Computed values

Calculations on the gas-phase dissociative ionization e⁻ + AlCl2(StBu) → AlCl(StBu) + Cl⁺ + 2 e⁻ with PBE0-D3(BJ)//ωB97X-D3(BJ) (remark: not checked against measurements) yield a thermodynamic threshold (T = 0 K) of 17.82 eV.
Calculations on the gas-phase dissociative ionization e⁻ + Mo(NMe2)3 → Mo(NMe2)2⁺ + NMe2 + 2 e⁻ with ωB97M-V//ωB97X-D3(BJ) (remark: not checked against measurements) yield a thermodynamic threshold (T = 0 K) of 8.98 eV.
With B2GP-PLYP-D3(BJ)//ωB97X-D3(BJ), we obtain for the gas-phase dissociative electron attachment e⁻ + SnMe(OH)3 → SnMe(OH)2 + OH⁻ (remark: not checked against measurements) a thermodynamic threshold (T = 0 K) of 2.16 eV.
With PBE0-D3(BJ)//ωB97X-D3(BJ), we obtain for the gas-phase dissociative electron attachment e⁻ + Ta(NtBu)Cl3 → TaCl3 + NtBu⁻ (remark: not checked against measurements; a ground state's spin is unsure) a thermodynamic threshold (T = 0 K) of 5.97 eV.
With CCSD(T)//ωB97X-D3(BJ), we obtain for the gas-phase dissociative ionization e⁻ + InMe2F → InMeF⁺ + CH3 + 2 e⁻ (remark: not checked against measurements) a thermodynamic threshold (T = 0 K) of 9.88 eV.
With ωB97M-V//ωB97X-D3(BJ), we obtain for the gas-phase dissociative ionization e⁻ + GaMe2(AsH3) → GaMe2⁺ + AsH3 + 2 e⁻ (remark: not checked against measurements) a thermodynamic threshold (T = 0 K) of 6.04 eV.
With B2GP-PLYP-D3(BJ)//ωB97X-D3(BJ), we obtain for the gas-phase dissociative electron attachment e⁻ + W(O)Me2 → WMe2 + O⁻ (remark: not checked against measurements; a ground state's spin is unsure) a thermodynamic threshold (T = 0 K) of 6.49 eV.
Calculations on the gas-phase dissociative electron attachment e⁻ + GaMe2(O2CH) → GaMe(O2CH) + CH3⁻ with PBE0-D3(BJ)//ωB97X-D3(BJ) (remark: not checked against measurements) yield a thermodynamic threshold (T = 0 K) of 3.31 eV.
Calculations on gas-phase dissociative attachment (e + Si(SiH3)Cl2 → SiH3⁻ + SiCl2) with PBE0-D3(BJ)//ωB97X-D3(BJ) (remark: not checked against measurements) yield a thermodynamic threshold (T = 0 K) of 0.38 eV.
Calculations on the gas-phase dissociative ionization e⁻ + Mo(C4H6)(CO)3 → Mo(CO)3 + 1,3-C4H6⁺ + 2 e⁻ (ligand: butadiene) with PBE0-D3(BJ)//ωB97X-D3(BJ) (remark: not checked against measurements) yield a thermodynamic threshold (T = 0 K) of 11.01 eV.
With r2SCAN-D4//ωB97X-D3(BJ), we obtain for the gas-phase dissociative electron attachment e⁻ + SnI3 → SnI2 + I⁻ (remark: not checked against measurements) a thermodynamic threshold (T = 0 K) of -1.83 eV.
With B2GP-PLYP-D3(BJ)//ωB97X-D3(BJ), we obtain for electron-impact ion-pair formation from gas-phase MoF2Cl giving MoFCl⁺ and F⁻ (remark: not checked against measurements) a thermodynamic threshold (T = 0 K) of 10.65 eV.
With ωB97M-V//ωB97X-D3(BJ), we obtain for the gas-phase EI fragmentation TaF3(NH2) + e⁻ → [TaF2(NH2)]⁺ + F + 2e⁻ (remark: not checked against measurements) a thermodynamic threshold (T = 0 K) of 12.93 eV.
With r2SCAN-D4//ωB97X-D3(BJ), we obtain for the Ga(PH3) + H⁻ channel of DEA to gaseous GaH(PH3) (remark: not checked against measurements) a thermodynamic threshold (T = 0 K) of 2.00 eV.
With r2SCAN-D4//ωB97X-D3(BJ), we obtain for the SbCl3 + Cl⁻ channel of DEA to gaseous SbCl4 (remark: not checked against measurements) a thermodynamic threshold (T = 0 K) of -2.47 eV.
With PBE0-D3(BJ)//ωB97X-D3(BJ), we obtain for the gas-phase dissociative electron attachment e⁻ + WF2(NH2) → WF2⁻ + NH2 (remark: not checked against measurements; a ground state's spin is unsure) a thermodynamic threshold (T = 0 K) of 2.85 eV.